Computed values

CuSiTb (space group P63/mmc); r²SCAN; volume: 18.7 Å³/atom
Hf10NiSnSb4 (space group I422); r²SCAN; interband ε2 (3 eV): 11; interband ε2 (5 eV): 11